First-principles data

Within HSE06, the (101) surface of Cs2VCl4Br2 (I4/mmm) (11.9 Å film) is found to have a CBM depth below vacuum of 4.86 eV.